Calculated properties

Q: What does PET-MAD-S 1.6 (machine-learned potential) give for TaCuGaAl in No. 47?
A: The formation energy is -0.23 eV per atom.

Q: What does rSCAN give for Ge5Si2C in No. 35?
A: The formation energy is 0.27 eV per atom.

Q: What does MACE-MPA-0 (machine-learned potential) give for NbNi5 in No. 65?
A: The formation energy is -0.19 eV per atom.

Q: What does PET-OMAD-S (machine-learned potential) give for Ti3Mo in No. 65?
A: The formation energy is -0.03 eV per atom.